Q: What does rev-vdW-DF2 give for hexagonal HfSSe in No. 186 (uniaxial strain ∥ [1-100]: +1.5%, transverse dimensions constant)?
A: The calculated minimum direct band gap is 1.424 eV.

Task: estimate the PET-OMAD-S+D3(BJ) (machine-learned potential) result for trigonal Ga2B4As3Sb3 in No. 156.
Answer: formation energy 0.17 eV/atom

Task: estimate the PBEsol result for Fe4Si3Ge3 in C222 (-0.75% uniaxial strain along [001]) (remark: doubtful: the gap is so narrow that the bands may be crossed or inverted).
Answer: calculated minimum direct band gap 0.095 eV

Q: What does LDA give for tetragonal CoPt6In in No. 123 ((001)-plane biaxial strain: +1%) (remark: not the ground state)?
A: The magnetic moment per atom is 0.37 μB per atom.